Computed values

Formula & Symmetry & Functional & Remark & Sc$_4$Co$_3$Ga–Sc$_4$Co$_3$Ge mixing energy (P4/mmm endmembers as reference) [meV/atom] \\
\hline
Sc$_8$Co$_6$GaGe & I4/mmm & r2SCAN & doubtful: it includes the strain energy of another functional's geometry & -5.706 \\